Simulation summary

trigonal Al5N6Sc in P3m1
functional: LAK
reciprocal of the direction-averaged inverse hole effective mass: 1.476 mₑ

orthorhombic BeSeTe3Zn3 in Amm2
functional: DFT (PBEsol)
reciprocal of the direction-averaged inverse hole effective mass: 0.226 mₑ
G_H: 28.47 GPa
E_VRH: 73.03 GPa
Hill-averaged Poisson ratio: 0.282
polycrystalline longitudinal sound velocity: 4.115 km s⁻¹

hexagonal NaNbTe2 in P-6m2
functional: SCAN
reciprocal of the direction-averaged inverse hole effective mass: 0.523 mₑ

H4MgCdO4 in P1
functional: r2SCAN+D3(BJ)-ATM
remark: doubtful
reciprocal of the direction-averaged inverse hole effective mass: 1.250 mₑ

Ag3Al2GaS6 in P31m
functional: r2SCAN+D3(BJ)
remark: doubtful
reciprocal of the direction-averaged inverse hole effective mass: 0.669 mₑ

CsSrBiBr6 in P312
functional: r2SCAN meta-GGA
remark: doubtful
reciprocal of the direction-averaged inverse hole effective mass: 9.226 mₑ

GaSeF in P21/m
functional: rVV10
remark: doubtful
reciprocal of the direction-averaged inverse hole effective mass: 1.705 mₑ

tetragonal ordered Hg0.25Mg0.75O in P-4m2
functional: r2SCAN-L
remark: doubtful
reciprocal of the direction-averaged inverse hole effective mass: 1.312 mₑ

trigonal AsCa2H in P-3m1
functional: r2SCAN meta-GGA
remark: doubtful
reciprocal of the direction-averaged inverse hole effective mass: 0.866 mₑ

rhombohedral Pb5SSe3Te in R3m
functional: AM05
remark: doubtful
reciprocal of the direction-averaged inverse hole effective mass: 0.127 mₑ

monoclinic Ba2Ca2GeS8Si in Pm
functional: AM05
reciprocal of the direction-averaged inverse hole effective mass: 0.850 mₑ

monoclinic Ag3BiMg2O6 in C2/m
functional: DFT (PBEsol)
remark: doubtful: the gap is so narrow that the bands may be inverted
reciprocal of the direction-averaged inverse hole effective mass: 1.082 mₑ

tetragonal ordered AlAs0.5Sb0.5 in P-4m2
functional: SCAN+rVV10
reciprocal of the direction-averaged inverse hole effective mass: 0.213 mₑ

monoclinic AsKSSe in Cc
functional: HSE06 hybrid DFT
reciprocal of the direction-averaged inverse hole effective mass: 1.389 mₑ
G_H: 3.85 GPa
E_VRH: 10.31 GPa
Hill-averaged Poisson ratio: 0.340
polycrystalline longitudinal sound velocity: 2.373 km s⁻¹
v_t (polycrystal): 1.169 km s⁻¹

tetragonal BCu2GaS4 in I-4
functional: r2SCAN meta-GGA
reciprocal of the direction-averaged inverse hole effective mass: 0.914 mₑ

ScAl4N5 in I-4m2
functional: HSE06 hybrid DFT
remark: doubtful
reciprocal of the direction-averaged inverse hole effective mass: 1.221 mₑ

tetragonal Ga2In5N7 in I-4m2
functional: r2SCAN meta-GGA
remark: doubtful: the gap is so narrow that the bands may be inverted
reciprocal of the direction-averaged inverse hole effective mass: 0.087 mₑ

trigonal Ag2PbSe2 in P-3m1
functional: r2SCAN meta-GGA
remark: doubtful
reciprocal of the direction-averaged inverse hole effective mass: 0.771 mₑ

rhombohedral CaMg2O6W in R3
functional: r2SCAN meta-GGA
remark: doubtful
reciprocal of the direction-averaged inverse hole effective mass: 3.041 mₑ

rhombohedral Br6PdSr in R-3m
functional: r2SCAN meta-GGA
reciprocal of the direction-averaged inverse hole effective mass: 2.005 mₑ

monoclinic ordered Cs0.4Na0.6H in C2/m
functional: r2SCAN meta-GGA
remark: doubtful
reciprocal of the direction-averaged inverse hole effective mass: 1.608 mₑ

orthorhombic GaO3Y in Pcca
functional: DFT (PBEsol)
reciprocal of the direction-averaged inverse hole effective mass: 0.864 mₑ

monoclinic ordered Sc0.5In0.5N in C2/m
functional: r2SCAN meta-GGA
remark: doubtful
reciprocal of the direction-averaged inverse hole effective mass: 0.610 mₑ

cubic LiRuSiTa in F-43m
functional: r2SCAN meta-GGA
reciprocal of the direction-averaged inverse hole effective mass: 0.595 mₑ